First-principles data

With r2SCAN+rVV10, we obtain for HfCl4 adsorbed on a full inhibitor layer of aniline (bound by aniline + OH* → C6H6N* + H2O; 4.6 per nm²) on hydroxylated monoclinic HfO2(-111), with 2.3 terminal OH and 2.3 bridging OH per nm² (1.31 nm² cell) a minimum interatomic distance between Hf of the adsorbed molecule and H of the inhibitor layer of 3.13 Å, a precursor Hf height above the top non-hydrogen atom of the undisturbed layer of 3.3 Å and a Bader net charge of the adsorbate of 0.00 e.